Simulation summary

Cd5CuO6 (P31m) by PBEsol+DMFT → largest lasting moment of a d shell in the paramagnet 0.941 μB, largest instantaneous moment of a d shell 0.976 μB
Pt₃AgRh₄ (P2/m, monoclinic) by PBEsol+DMFT → largest lasting moment of a d shell in the paramagnet 0.230 μB, largest instantaneous moment of a d shell 1.302 μB, mass enhancement of the quasiparticles 1.175
Na₂ScFeO₄ (P2/m, monoclinic) by PBEsol+DMFT → largest lasting moment of a d shell in the paramagnet 4.730 μB, largest instantaneous moment of a d shell 4.755 μB
Ni₃O₂ (Cmcm, orthorhombic) by PBEsol+DMFT → largest lasting moment of a d shell in the paramagnet 1.379 μB, largest instantaneous moment of a d shell 1.562 μB
GdPd₂Si₂ (I4/mmm, tetragonal) by PBEsol+DMFT → largest lasting moment of a d shell in the paramagnet 0.007 μB, largest instantaneous moment of a d shell 0.754 μB, mass enhancement of the quasiparticles 1.013
Ni2In-type MnFeGe (P6₃/mmc, hexagonal), uniaxial [1-100] strain of +1% by PBEsol+DMFT → largest lasting moment of a d shell in the paramagnet 3.095 μB, largest instantaneous moment of a d shell 3.349 μB
hexagonal iron monogermanide, ε = +2.4% along [11-20], all other strain components zero by PBEsol+DMFT → largest lasting moment of a d shell in the paramagnet 1.241 μB, largest instantaneous moment of a d shell 2.009 μB, mass enhancement of the quasiparticles 2.732
CrWN₂ (Cm, monoclinic), (001) in-plane biaxial strain of -0.75% by PBEsol+DMFT → largest lasting moment of a d shell in the paramagnet 2.227 μB, largest instantaneous moment of a d shell 2.712 μB
BaMgMnO4 (I4mm) by PBEsol+DMFT → largest lasting moment of a d shell in the paramagnet 2.924 μB, largest instantaneous moment of a d shell 3.132 μB
stannite CuMn₂InSe₄, uniaxial [110] strain of +0.5% by PBEsol+DMFT → largest lasting moment of a d shell in the paramagnet 4.810 μB, largest instantaneous moment of a d shell 4.830 μB
FeRhCu2 (P4/mmm) by PBEsol+DMFT → largest lasting moment of a d shell in the paramagnet 2.724 μB, largest instantaneous moment of a d shell 2.883 μB
D022 vanadium trialuminide, (110) in-plane biaxial strain of +1% by PBEsol+DMFT → largest lasting moment of a d shell in the paramagnet 0.175 μB, largest instantaneous moment of a d shell 1.853 μB, mass enhancement of the quasiparticles 1.267
Ti₂N₂S (Cmc2₁, orthorhombic) by PBEsol+DMFT → largest lasting moment of a d shell in the paramagnet 0.000 μB, largest instantaneous moment of a d shell 1.339 μB
Rh₅Co (P-3m1, trigonal), +1% equibiaxial strain in (0001), other strain components zero by PBEsol+DMFT → largest lasting moment of a d shell in the paramagnet 1.035 μB, largest instantaneous moment of a d shell 1.774 μB, mass enhancement of the quasiparticles 1.678
CoPd₂Ni₆ (C2/m, monoclinic) by PBEsol+DMFT → largest lasting moment of a d shell in the paramagnet 1.618 μB, largest instantaneous moment of a d shell 1.881 μB, mass enhancement of the quasiparticles 3.147
Na2ScTiO4 (P2/m) by PBEsol+DMFT → largest lasting moment of a d shell in the paramagnet 0.915 μB, largest instantaneous moment of a d shell 1.331 μB
PbGd2NiO5 (Immm) by PBEsol+DMFT → largest lasting moment of a d shell in the paramagnet 1.823 μB, largest instantaneous moment of a d shell 1.880 μB
Fe3SiO (Cmcm) by PBEsol+DMFT → largest lasting moment of a d shell in the paramagnet 2.120 μB, largest instantaneous moment of a d shell 2.540 μB
Cd₃MnS₃Se (Amm2, orthorhombic), (001) in-plane biaxial strain of +2% by PBEsol+DMFT → largest lasting moment of a d shell in the paramagnet 4.794 μB, largest instantaneous moment of a d shell 4.816 μB
Nb2Mg (I4/mmm) by PBEsol+DMFT → largest lasting moment of a d shell in the paramagnet 0.177 μB, largest instantaneous moment of a d shell 1.793 μB, mass enhancement of the quasiparticles 1.145
Zr₃Fe₂Co (P4/mmm, tetragonal) by PBEsol+DMFT → largest lasting moment of a d shell in the paramagnet 0.407 μB, largest instantaneous moment of a d shell 1.720 μB, mass enhancement of the quasiparticles 1.608
CaYFe2O5 (P4/mmm) by PBEsol+DMFT → largest lasting moment of a d shell in the paramagnet 4.098 μB, largest instantaneous moment of a d shell 4.165 μB
NiIr2Se4 (C2/m), -1.6% uniaxial strain along [001] by PBEsol+DMFT → largest lasting moment of a d shell in the paramagnet 0.447 μB, largest instantaneous moment of a d shell 1.045 μB, mass enhancement of the quasiparticles 1.681
RuWO₅ (Amm2, orthorhombic), +1.5% equibiaxial strain in (100), other strain components zero by PBEsol+DMFT → largest lasting moment of a d shell in the paramagnet 0.173 μB, largest instantaneous moment of a d shell 1.550 μB, mass enhancement of the quasiparticles 1.192